Calculated properties

AuNi3Sb8 in R-3, neutral Sb antisite on the Au site (Sb_Au), 48-atom supercell; BEEF-vdW; density of states within about 0.4 eV of the Fermi level: 0.431 states/eV per atom
AsB3N2 in P3m1, Te-for-As substitution (Te_As) (site 2 of 2), on 1 of 8 sublattice sites; rev-vdW-DF2 (remark: doubtful); density of states within about 0.4 eV of the Fermi level: 0.163 states/eV per atom
AgIn3La2 in P3m1, neutral missing La atom (v_La) (site 2 of 2), 36-atom supercell; DFT-HSE06; density of states within about 0.4 eV of the Fermi level: 0.423 states/eV per atom
S3TeVW in P3m1, P-for-S substitution (P_S) (site 5 of 6), on 1 of 18 sublattice sites; rMS-RPBEl; density of states within about 0.4 eV of the Fermi level: 0.272 states/eV per atom; spin polarisation near the Fermi level: -16.04 %; net spin moment of the cell: 2.796 μB; largest spin moment on one atom: 0.901 μB